Computed values

| Formula | Space group | Method | Logarithmic derivative of the magnetic moment with respect to volume | Bulk modulus (K) [GPa] |
|---|---|---|---|---|
| FeMn₂Pd₈ | #12 | DFT-r2SCAN | 0.32 | 164 |
| Ti2RhSn | P4/mmm | DFT-r2SCAN | 0.99 | 150 |
| Cr₆S₈Sr | #148 | DFT-r2SCAN | 0.49 | 54.3 |
| KO₂ | #71 | DFT-r2SCAN | 0.05 | 26.9 |
| Ba₅InZn₂ | #140 | DFT-r2SCAN | 0.70 | 17.8 |
| Co₂MoNi | #139 | DFT-r2SCAN | 1.11 | 220 |
| FeLa₆Te₂ | #189 | r²SCAN+rVV10 | 2.16 | 43.6 |
| Co₂MgSc₃ | #123 | DFT-r2SCAN | 1.20 | 71.4 |